Simulation summary

## Pt8GeSi7 (space group Pm), +1.5% biaxial strain in the (100) plane
PBEsol results
electronic density of states near the Fermi level (within about 0.4 eV): 0.262 states/eV per atom
strain-induced change in total energy: 5.961 meV/atom
average in-plane stress (tensile positive): 4.089 GPa

## TaHfPt2Te8 (space group P2/m)
AM05 results
remark: doubtful: it relaxed to a cell whose proportions differ from the given one's by over 8%
electronic density of states near the Fermi level (within about 0.4 eV): 0.575 states/eV per atom

## Mn2PdCdSb2 (space group Pm)
PBEsol results
remark: doubtful: the cells may differ in a second way, such as a distortion that only some of them made, so their differences needn't come from the stated change
electronic density of states near the Fermi level (within about 0.4 eV): 0.585 states/eV per atom
spin polarization P close to the Fermi level: -1.79 %
max. atomic spin moment m_s: 3.516 μB

## HfNb3O8 (space group C222)
PBEsol results
electronic density of states near the Fermi level (within about 0.4 eV): 0.401 states/eV per atom

## Be2NiZnAl2 (space group Pm)
PBEsol results
electronic density of states near the Fermi level (within about 0.4 eV): 0.323 states/eV per atom

## Mo5B6 (space group Cmmm), +3% biaxial strain in the (010) plane, other dimensions held
PBEsol results
electronic density of states near the Fermi level (within about 0.4 eV): 0.448 states/eV per atom
strain-induced change in total energy: 39.03 meV/atom
average in-plane stress (tensile positive): 19.88 GPa

## W4GaS8 (space group F-43m)
GFN1-xTB (tight binding) results
remark: doubtful: the average over energy may be far from the value at the Fermi level itself, and can even change the other way
electronic density of states near the Fermi level (within about 0.4 eV): 0.393 states/eV per atom

## CoPt5GeSi5 (space group Pm)
r2SCAN results
electronic density of states near the Fermi level (within about 0.4 eV): 0.146 states/eV per atom

## AlSb2PTe5 (space group P-3m1), P-3m1 order with 33% unlike pairs
r²SCAN+rVV10 results
electronic density of states near the Fermi level (within about 0.4 eV): 0.366 states/eV per atom

## W3AlC2 (space group P6_3/mmc)
PBE results
electronic density of states near the Fermi level (within about 0.4 eV): 0.659 states/eV per atom

## ReMoO6 (space group P6/mmm)
PBE results
electronic density of states near the Fermi level (within about 0.4 eV): 0.237 states/eV per atom

## HfZrN2 (space group C2/m), +3% uniaxial strain along [100], other dimensions held
optB88-vdW results
electronic density of states near the Fermi level (within about 0.4 eV): 0.325 states/eV per atom

## Hf2WVO8 (space group Cmmm), +1% biaxial strain in the (100) plane
r2SCAN results
electronic density of states near the Fermi level (within about 0.4 eV): 0.309 states/eV per atom
spin polarization P close to the Fermi level: 70.76 %
max. atomic spin moment m_s: 1.957 μB
strain-induced change in total energy: 3.709 meV/atom
average in-plane stress (tensile positive): 4.919 GPa

## spinel Mg2VO4, spins ferromagnetic
r2SCAN results
remark: doubtful: the average over energy may be far from the value at the Fermi level itself, and can even change the other way
electronic density of states near the Fermi level (within about 0.4 eV): 0.365 states/eV per atom

## Pb3ZrNb2O9 (space group P4/mmm), +2% biaxial strain in the (001) plane, other dimensions held
r2SCAN results
electronic density of states near the Fermi level (within about 0.4 eV): 0.310 states/eV per atom
average in-plane stress (tensile positive): 7.951 GPa

## NbSSe (space group P3m1), on the lattice of MoSSe
PBE+D3(BJ) results
remark: doubtful
electronic density of states near the Fermi level (within about 0.4 eV): 0.740 states/eV per atom

## Hf4ZrW3C8 (space group Cm), -1.2% biaxial strain in the (001) plane
PBEsol results
electronic density of states near the Fermi level (within about 0.4 eV): 0.259 states/eV per atom
strain-induced change in total energy: 6.536 meV/atom
average in-plane stress (tensile positive): -7.623 GPa

## NbWAl10 (space group P312)
r2SCAN results
remark: doubtful
electronic density of states near the Fermi level (within about 0.4 eV): 0.265 states/eV per atom

## Fe9MnPtPd (space group Pm)
LDA (VWN) results
electronic density of states near the Fermi level (within about 0.4 eV): 1.210 states/eV per atom
spin polarization P close to the Fermi level: -4.94 %
max. atomic spin moment m_s: 2.622 μB

## HfWSe4 (space group Pc)
r2SCAN results
electronic density of states near the Fermi level (within about 0.4 eV): 0.445 states/eV per atom

## Co3NiSi8 (space group Pmmm)
LDA results
electronic density of states near the Fermi level (within about 0.4 eV): 0.266 states/eV per atom

## As3Ga3N4Sb2 (space group P3m1), on the lattice of In3Ga3N4Sb2
rVV10 results
electronic density of states near the Fermi level (within about 0.4 eV): 0.331 states/eV per atom

## Ru11Ni (space group P-6m2)
r2SCAN results
electronic density of states near the Fermi level (within about 0.4 eV): 0.882 states/eV per atom

## Ru2Co2Cu3Al7 (space group P4mm), at 6 GPa
PBE results
electronic density of states near the Fermi level (within about 0.4 eV): 0.384 states/eV per atom
spin polarization P close to the Fermi level: 0.12 %